Computed values

Crystal	Symmetry	System	Method	Remark	Result
rhombohedral ordered Ga0.75Al0.25As	R3m	+1.5% [1-100] uniaxial strain	GFN1-xTB (tight binding)	-	elastic strain energy 1.258 meV atom⁻¹; uniaxial stress σ (positive in tension) 1.161 GPa
fcc Cu	-	uniaxially strained by +1.6% along [110], zero transverse strain	GFN1-xTB (tight binding)	-	elastic strain energy 1.148 meV atom⁻¹; uniaxial stress σ (positive in tension) 1.387 GPa
rock-salt CsF	Fm-3m	+1% biaxial strain in the (001) plane	MACE-MPA-0 (machine-learned potential)	-	elastic strain energy 0.700 meV atom⁻¹; average in-plane normal stress (+ tensile, − compressive) 0.388 GPa
HfS2Se2Sn	-	two-dimensional structure, uniaxially strained by +1% along a shortest lattice vector	DFT (PBEsol)	-	elastic strain energy 0.741 meV atom⁻¹; uniaxial stress (tension positive) 0.655 N/m
tetragonal Cr2HfMo4Nb	P4/mmm	+2% [001] uniaxial strain	PET-OMat-S (machine-learned potential)	-	elastic strain energy 4.534 meV atom⁻¹; uniaxial stress σ (positive in tension) 4.600 GPa
orthorhombic In3Sn	Cmmm	(010) plane strained biaxially by -1.5%	r2SCAN meta-GGA	doubtful	elastic strain energy 3.287 meV atom⁻¹
monoclinic AgCo5Cu2	Pm	(100) plane strained biaxially by +1.6%	EAM (force field)	-	elastic strain energy 3.853 meV atom⁻¹; average in-plane normal stress (+ tensile, − compressive) 3.124 GPa
orthorhombic AsClCuIn	I2_12_12_1	(001) plane strained biaxially by +3.6%	DFT (PBEsol)	-	elastic strain energy 9.360 meV atom⁻¹; average in-plane normal stress (+ tensile, − compressive) 1.800 GPa
trigonal MoS2Se2W	P3m1	(0001) plane strained biaxially by -0.75%	PET-MAD-S 1.6+D3(BJ) (machine-learned potential)	-	elastic strain energy 1.763 meV atom⁻¹; average in-plane normal stress (+ tensile, − compressive) -1.962 GPa
rhombohedral Co5Pd	R32	uniaxially strained by -3% along [1-100], zero transverse strain	EAM (force field)	-	elastic strain energy 9.472 meV atom⁻¹; uniaxial stress σ (positive in tension) -8.951 GPa
hexagonal SSeSn	P6_3mc	(0001) plane strained biaxially by +0.8%	PET-OMat-S+D3(BJ) (machine-learned potential)	-	elastic strain energy 1.265 meV atom⁻¹; average in-plane normal stress (+ tensile, − compressive) 1.012 GPa
rhombohedral HfN5Ti2V2	R-3m	-1.6% [0001] uniaxial strain	PET-OMat-S (machine-learned potential)	-	elastic strain energy 2.477 meV atom⁻¹; uniaxial stress σ (positive in tension) -5.081 GPa